{"formula": "nitrided SiO₂/4H-SiC (polar faces)", "case": "Si atom (bonded to 1 O at 1.62 Å, 2 N at 1.75 to 1.76 Å and 1 Si at 2.32 Å; 1.4 Å from the defect's centre; 2.0 Å into the amorphous SiO2 from the interface at the Si face (0001) of 4H-SiC) at an O vacancy (charge 0; 3.0 Å into the amorphous SiO2 from the interface at the Si face (0001) of 4H-SiC) in a stack", "xc": "r²SCAN ΔSCF on HSE06 geometries", "remark": "atoms' shifts narrowly missed their lab check; one small model of the interface; the frozen core made Si's shifts 12% too large in test molecules; includes this model's interface dipole", "Si 2p binding energy minus its average over interior sites of the 4H-SiC without the defect [eV]": 0.95}
{"formula": "reaction Ru(C6H6)(chd)* → Ru(cyclo[CH2CHCHCHCHCH])(C6H6)* + H* on Ru(0001) precovered with 1.3 chd per nm²", "case": "1.59 nm² cell, chd: 1,3-cyclohexadiene", "xc": "optB88-vdW//rev-vdW-DF2", "remark": "the same calculation in rev-vdW-DF2 missed its lab check on clean surfaces' barriers; the search may have missed a lower arrangement of the layer; any barrier to entering the layer is left out", "transition-state energy referenced to the vapour-phase reactant [eV]": -0.38}
{"formula": "amorphous In-Ga-Zn-O (In:Ga:Zn = 1:3:6)", "case": "O atom (bonded to 4 Zn; 3.78 Å from the defect) at interstitial H (charge +1; as a hydroxyl; nearest metals Zn at 2.4 Å, Zn at 2.5 Å, Zn at 2.7 Å, Ga at 2.9 Å and In at 2.9 Å)", "xc": "LAK on r²SCAN geometries", "remark": "such values missed their lab check; a learned potential made the glass", "¹⁷O quadrupole coupling C_Q (eQV_zz/h) [MHz]": 1.59}
{"formula": "a free-standing (110) film of 4 cation layers cut from rutile (P42/mnm) GeO2", "case": "2×1 cell, with 1 H2O taken up on each face per 36 Å² cell", "xc": "LDA on r²SCAN+rVV10 geometries", "remark": "the same calculation in r2SCAN+rVV10 missed its lab check", "surface energy (mean of both faces, relative to the crystal and free H2O at 0 K) [J m-2]": 0.49, "E_ads per H₂O on the clean slab (negative if exothermic) [eV]": -1.761}
{"formula": "monoclinic HfO2", "sg": "P21/c", "case": "Mn on Hf's site, charge +2, spin 5/2, about C1 symmetry, nucleus: Hf with 7 O at 2.02 to 2.29 Å, 3.89 Å from the atom with the most spin", "xc": "DFT-HSE06", "remark": "hardly checked against measurements for such a metal; the isotropic part lacks core polarization", "principal component of A(¹⁷⁷Hf) with the smallest absolute value [MHz]": -5.04, "principal component of A(¹⁷⁷Hf) with the second-largest magnitude [MHz]": -5.40, "largest-magnitude principal value of the ¹⁷⁷Hf hyperfine tensor [MHz]": -5.73}
{"formula": "water-induced Si–H bond rupture in Si(GeH₃)₂(OH)–H, a cluster model for SiGe, in aqueous solution", "case": "microsolvated by 3 additional waters, in pure water, associative channel", "xc": "ωB97M-V/C-PCM//B3LYP-D4", "remark": "this method missed its lab check; in ωB97M-V/SMD it lies below a neighboring minimum, so is no barrier from that side", "relative Gibbs free energy of TS1 (Si-O bond forming and 2 H transfers, 25 °C, separated reactants set to zero) [kJ/mol]": 89.9}
{"formula": "otherwise H-covered 4H-SiC(112̄0)", "case": "reaction C2H5* → H* + C2H4(g) (β-hydride elimination; the group's β H atom goes to the Si atom that bore the alkyl) at two bonded surface atoms (Si-C2H5 and C-H), surface supercell of 1.07 nm²", "xc": "HSE06-D3(BJ)//r²SCAN+rVV10", "remark": "not checked against measurements", "reaction energy ΔE_r to the isolated products [eV]": 1.64, "reaction energy with products still adsorbed [eV]": 1.39, "desorption energy of the gaseous product [eV]": 0.25}
{"formula": "amorphous Ga-Zn oxide (Ga:Zn = 2:1)", "case": "Ga atom (neighbours O at 1.81, 1.83 and 1.90 Å; nearest metal Ga at 3.06 Å; 2.05 Å from the defect) with the most spin in its sphere at an O vacancy holding one H (charge 0; as H on metal; the missing O was bonded to 3 Ga; nearest metals Ga at 1.6 Å, Ga at 2.1 Å, Ga at 2.1 Å, Zn at 3.4 Å and Ga at 3.5 Å)", "xc": "DFT-r2SCAN", "remark": "a learned potential made the glass; this form is never the stable one in HSE06", "l = 0 component of the spin population in the atom's PAW augmentation sphere [electrons]": 0.056, "p spin population ρ_p inside the atom's PAW sphere [electrons]": 0.074, "local d spin magnetization in the PAW sphere [electrons]": 0.011}